Computed values

| Formula | Space group | System | Theory | Remark | Result |
|---|---|---|---|---|---|
| Si3Ge (P-4m2) doped with manganese to 7.5×10²⁰ cm⁻³ (6.25% of the germanium sites) | - | ordered alloy, neutral dopants in a periodic supercell, undoped r2SCAN lattice parameters, without SOC | r2SCAN meta-GGA | not checked against measurements; the valence band edge is ill-defined | calculated mean height above the valence band edge of the majority-spin impurity band in the forbidden gap 0.40 eV; calculated in-gap impurity band minimum above the VBM (majority spin) 0.18 eV; calculated upper edge of the majority-spin impurity band in the gap, measured from the valence band maximum 0.70 eV; fractional occupancy f of the majority-spin impurity band within the gap 2 %; percentage manganese character of the dopant-induced in-gap band in the majority spin channel 27 %; degree of localisation of the majority-spin in-gap impurity band on the atoms neighbouring Mn 23 % |
| V atom inserted into amorphous Si3N4 | - | averaged over cells with only the lowest-energy site of each counted | r2SCAN meta-GGA | not checked against measurements; a learned potential made the glass; the guest binds to a flaw of the glass in some cells; charge or spin leaves the guest in some cells; inside a band | charge-state transition level (+4/+3) referenced to the VBM -0.79 eV |
| Co | P63/mmc | step along [-12-10] (that of faces tilted towards (0001)) on the (10-11) surface, unreconstructed, terrace ending in a close pair of planes, one layer high, from the vicinal (20-23) surface with terraces 10.0 Å wide, lowest-energy edge termination in PBEsol, whose least coordinated atom is Co with 7 neighbours | r2SCAN+rVV10 on rescaled PBEsol geometries | this method missed its lab check; a single point with large forces left, so relaxing it would change the energy; depends on the convention for the terraces' area, here their perpendicular projection | step energy per repeat unit along the edge 239 meV; E_step per unit length 96.8 meV/Å |
| Ti3SiC2 | P63/mmc | Ag on Si's site | optB86b-vdW on r2SCAN geometries | not checked against measurements | defect formation energy of dissolved Ag, chemical potentials fixed by bulk Ag and bulk Si 1.62 eV |
| monoclinic HfO2 | - | scandium atom occupying a hafnium lattice site next to a hydrogen interstitial (Sc_Hf–H_i), charge +1, spin 1/2, about C1 symmetry, nucleus: Sc with 7 O at 2.10 to 2.27 Å and 1 H at 2.27 Å, part of the defect, 2.27 Å from the atom with the most spin | HSE06 hybrid DFT | - | spin density integrated over the atom's Voronoi cell -0.010 electrons; site-projected net spin of s character (PAW sphere) -0.001 electrons; Np↑ − Np↓ in the atom's PAW sphere -0.002 electrons; d-orbital spin population in the atom's PAW sphere -0.010 electrons |
| AlH2(EtCp) adsorbed on Al-terminated Ni2Al3(10-11) | - | - | RPBE//rev-vdW-DF2 | the same calculation in rev-vdW-DF2 missed its lab check; an adsorbate's ring lies on the surface, and has nearly left its metal | adsorption energy E_ads (negative = bound) -0.83 eV; E_f [reference phases: Al(s), CH4(g), H2(g)] 7.82 eV |
| cubic TaC | Fm-3m | vacancy-assisted iridium migration, substituting for Ta, as a complex with a vacant Ta site | PBEsol on r2SCAN geometries | not checked against measurements | solute–vacancy binding energy (positive = attractive) 0.38 eV |
| fluorine-passivated Si(100)-2×1 surface with a single F on every dimer atom | - | Zr atom (bonded to 4 Cl, and to 2 F of the surface) of intact adsorbed ZrCl4, adsorbed at a surface density of 0.85 × 10¹⁴ per cm² | r2SCAN on r2SCAN+rVV10 geometries | at best metastable, as a reacted form is lower | atoms-in-molecules (AIM) charge on Zr in the ground state 2.36 e |
| amorphous HfO2 on amorphous SiO2 | - | Si atom (bonded to 4 O at 1.61 to 1.67 Å; 3.8 Å from the defect's centre; 0.8 Å into the amorphous SiO2 from the interface) at interstitial O (charge +2; 1.8 Å into the amorphous HfO2 from the interface) in a stack | HSE06 hybrid DFT | one small model of the interface; includes a wider rearrangement of the stack; atoms move off their sites | q_IAO(Si) in the ground state 1.82 e |
| amorphous indium gallium zinc oxide with an atomic ratio of In:Ga:Zn = 5:1:6 | - | O atom (neighbours Zn at 2.04 Å (which has 4 O), In at 2.11 Å (6 O), In at 2.30 Å (6 O), In at 2.36 Å (6 O)), quenched sample no. 7, free of defects, convolved with a 1 eV broadening function, energies calibrated on the observed peak of ZnO | LAK with a full core hole on r2SCAN geometries | not checked against measurements; a learned potential made the glass | O K-edge absorption cross section at the 1st of 2 peaks 1.35 Mb; σ_abs at O K-edge peak 2 of 2 0.63 Mb |
| GaSb (F-43m) with C replacing 1.56% of the Ga atoms (2.7×10²⁰ cm⁻³) | - | periodic doping, neutral charge state, lattice vectors held at pristine r2SCAN+rVV10 values, SOC off | TASK on r2SCAN geometries | not checked against measurements | ΔEV on doping (host-core aligned) -0.018 eV; retained spectral weight at the valence band maximum (VBM) 98 %; projection of the VBM state onto C 0.3 % |
| gaseous TeCl(NiPr2) | - | name: chloro(diisopropylamido)tellurium | PBE0-D3(BJ)//ωB97X-D3(BJ) | not checked against measurements; the ion is at best metastable | adiabatic ionization energy 7.43 eV |
| amorphous indium gallium zinc oxide with an atomic ratio of In:Ga:Zn = 5:1:3 | - | Zn atom (bonded to 4 O; 3.96 Å from the defect) at interstitial H (charge -1; as H on metal; nearest metals In at 1.8 Å, In at 1.9 Å, Zn at 2.7 Å, Zn at 3.4 Å and In at 3.4 Å) | LAK on r2SCAN geometries | such values missed their lab check; a learned potential made the glass; usually not the lowest form at this charge; includes a lasting rearrangement of the glass | ⁶⁷Zn NMR quadrupolar coupling parameter C_Q 20.0 MHz |
| the reaction Ni(acac)2* → Ni(acac)* + acac* on Al/Ni-terminated NiAl(110) precovered with 1.2 acac per nm² | - | 1.64 nm² cell, acac: acetylacetonate | harmonic transition-state theory on optB88-vdW//rev-vdW-DF2 | the same calculation in rev-vdW-DF2 missed its lab check on clean surfaces' barriers; the barrier may be far too high, as the path may not begin at the reactant's lowest pose; the path may rise further; only an estimate, as no saddle converged; may be too fast, as any rise to the separated fragments isn't counted | 200 °C forward rate constant, log10(k/s⁻¹) 6.0; 300 °C forward rate constant, log10(k/s⁻¹) 7.5; 400 °C forward rate constant, log10(k/s⁻¹) 8.5; log10 of the reactive sticking coefficient at 300 °C, neglecting site blocking by the layer 0.0 |
| CH3OH* → CH2OH* + H* on acac-precovered Ir(111) (1.9 acac/nm²) | - | 1.61 nm² cell, acac: acetylacetonate | harmonic transition-state theory on RPBE//rev-vdW-DF2 | - | log10 of the reverse rate constant in s⁻¹ at 300 °C, per site at unit coverages 7.8 |
| gallium zinc oxide (amorphous, 1 Ga per 1 Zn) | - | O atom (bonded to 2 Ga and 1 Zn; 3.74 Å from the defect) at an O vacancy holding one H (charge +1; as H on metal; the missing O was bonded to 2 Ga and 1 Zn; nearest metals Ga at 1.8 Å, Zn at 2.0 Å, Ga at 2.8 Å, Ga at 3.5 Å and Ga at 3.6 Å) | LAK on r2SCAN geometries | such values missed their lab check; a learned potential made the glass | ¹⁷O quadrupole coupling constant (C_Q) 5.25 MHz |
| aqueous Si-H bond oxidation of SiF3-H by H2O2 (with NH3) | - | 1 mol dm⁻³ preassociated etchant, 3 further water molecules treated explicitly, oxidation in more than one elementary step | ωB97M-V/C-PCM//B3LYP-D4 | this method missed its lab check; the change with temperature is unreliable; probably too high, as this functional overestimates saddles with a long O-O bond | log10 of the Eyring rate constant per bond (s⁻¹) at 80 °C and 1 M preassociated etchant 0.1 |
| the reaction N2O* → N2* + O* on Mo(110) precovered with 2.3 (EtCp) per nm² | - | 1.75 nm² cell | harmonic transition-state theory on rev-vdW-DF2 | this method missed its lab check on clean surfaces' barriers | log10 of the reverse rate constant in s⁻¹ at 300 °C, per site at unit coverages -11.8; log10 of the reactive sticking coefficient at 300 °C, neglecting site blocking by the layer 0.0 |
| bare GaN(10-10) | - | gain peak (mostly the rock of CH3 bonded to N; the highest in wavenumber of 4 such) in the infrared difference spectrum (after less before, reacting groups only, field normal to the surface, 20 cm-1 line width) of the step Hf(NMe2)4 → Hf(NMe2)3* + NMe2*, 1.0 nm² supercell | r2SCAN+rVV10 | not checked against measurements; the product may have lower forms | IR intensity increase ΔI per cell, as one line of the same peak height 22 km/mol |
| clean (110)-oriented GaAs surface | - | reaction CCl4(g) → CCl3* + Cl* (dissociative adsorption; CCl3 goes to the As atom and Cl to the Ga atom) at two bonded surface atoms (bare Ga and bare As), surface cell area 1.35 nm² | transition-state theory on RPBE//r2SCAN+rVV10 | r2SCAN+rVV10 missed its lab check on barriers | log10(rate/s⁻¹) per free site from the gas at 1 Torr, 400 °C -3.8; log10(rate/s⁻¹) per free site from the gas at 1 Torr, 550 °C -2.5; log10(rate/s⁻¹) per free site from the gas at 1 Torr, 700 °C -1.7 |
| Q³ α-cristobalite SiO2(101) surface (4.9 SiOH nm⁻²) | - | band of the Si-O stretch of OH bonded to Si (mixed with the bend of OH bonded to Si; motion of the slab's own bonds; 5 modes per cell) at the reacting site before the step O-H* + Si(nPr)Cl3 → O-SiCl3* + C3H8, 1.6 nm² supercell | r2SCAN+rVV10 | such values missed their lab check in r2SCAN+rVV10 | minimum harmonic wavenumber among the band's modes 891 cm^-1; harmonic frequency ω of the band's highest-frequency mode 957 cm^-1 |
| H-terminated Si0.5Ge0.5(100)-(2×1) with one H per dimer atom | - | etch step H2O2(g) → H2O (near the surface, with no covalent bond to it) + O (on the site's neighbour Si and a further Si), with the surface's Si-Si parted (the first reaction of H2O2 near the Ge-Si back bond of (*Ge)(*Si)(*SiH)GeH), near the site: one Si that starts bonded to Si at 2.34, Si at 2.36, Si at 2.39 and Ge at 2.40 Å, 1.22 nm² cell | r2SCAN+rVV10 | its k-points omit Γ, so the gap may be too wide; one random arrangement of the alloy | vacuum-aligned HOMO level of the starting slab -5.06 eV; LUMO level of the slab before the etch step (E_vac = 0) -3.38 eV |
| cubic InAs | F-43m | [100] tensile test at a constant confining pressure of 8 GPa, other stresses relaxed, stress and strain measured from the hydrostatically compressed state | r2SCAN meta-GGA | - | transverse strain ε⊥ orthogonal to [010] and the load under an applied tensile strain of 1% -0.4 %; transverse strain ε⊥ orthogonal to [010] and the load under an applied tensile strain of 2.5% -1.0 %; transverse strain ε⊥ orthogonal to [010] and the load under an applied tensile strain of 5% -2.0 %; transverse strain ε⊥ orthogonal to [010] and the load under an applied tensile strain of 7.5% -2.9 %; transverse strain ε⊥ orthogonal to [010] and the load under an applied tensile strain of 10% -3.8 %; transverse strain ε⊥ orthogonal to [010] and the load under an applied tensile strain of 12.5% -4.6 % |
| gallium zinc oxide (amorphous, 2 Ga per 1 Zn) | - | O atom (bonded to 2 Ga and 1 Zn at 1.82 to 1.93 Å), undefected host, quenched structure no. 5 | LAK on r2SCAN geometries | such values missed their lab check; a learned potential made the glass | ¹⁷O quadrupole coupling constant (C_Q) 4.88 MHz |